First-principles data

HSE06 gives the (010) surface of Nb8Fe (Fmmm) (9.7 Å film) (remark: doubtful: it includes the strain energy of another functional's geometry) a surface energy of 2.44 J/m². LDA gives the point defect Zn$_{\mathrm{Si}}$ (site 4 of 5) in carborundum (No. 156) (1 in 20) (remark: doubtful: the moment doesn't fit the electron count, so bands are partly filled on this k-mesh) a calculated widest gap near the Fermi level of 1.055 eV and a calculated gap between filled and empty levels of 0.000 eV. In experiments on undoped SiC (phase not stated), the band gap is 3.26 eV. HSE06 gives a neutral O interstitial in Ga6As5Sb (P3m1) (36-atom cell) a calculated widest gap near the Fermi level of 0.594 eV and a calculated gap between filled and empty levels of 0.594 eV. TASK gives Ir$_5$Mn (No. 10) a density of states within about 0.4 eV of the Fermi level of 0.793 states/eV per atom, a spin polarisation near the Fermi level of 22.83 % and a largest spin moment on one atom of 3.815 μB.